Computed values

Calculations on NbAl (Cmmm) with PET-OMat-S (machine-learned potential) yield a bulk modulus of 147 GPa.
With PET-OMat-S (machine-learned potential), we obtain for CoCuAl (F-43m) a bulk modulus of 120 GPa.
With PET-OMat-S (machine-learned potential), we obtain for PbGe$_9$ (Imm2) a bulk modulus of 50 GPa.
Calculations on Co3Bi2Te2 (C2/m) with MACE-MPA-0 (machine-learned potential) yield a bulk modulus of 32 GPa.
Calculations on BeMg$_2$S$_2$Se (P3m1) with MACE-MPA-0 (machine-learned potential) yield a bulk modulus of 55 GPa.
With PBEsol, we obtain for GaAlAs2 (P3m1) a bulk modulus of 71 GPa.
Measurements on MgSiO3 (akimotoite) find a bulk modulus of 212 GPa (adiabatic). Calculations on MgSiO$_3$ (magnesium metasilicate) (R3c) with rigid-ion Morse (force field) yield a bulk modulus of 208 GPa.
With PBE, we obtain for InScSi$_2$O$_7$ (C2) a bulk modulus of 153 GPa.
With PBE, we obtain for GdPtHgCd (F$\bar{4}$3m) a bulk modulus of 83 GPa.
Calculations on TiTaNi$_4$ (F$\bar{4}$3m) with EAM (force field) yield a bulk modulus of 165 GPa.
As measured, Au (Fm-3m) has a bulk modulus of 180 GPa (fcc). With optB86b-vdW, we obtain for face-centered cubic gold a bulk modulus of 159 GPa.
Calculations on SnMoS$_4$ (P$\bar{6}$m2) with MACE-MPA-0+D3(BJ) (machine-learned potential) yield a bulk modulus of 59 GPa.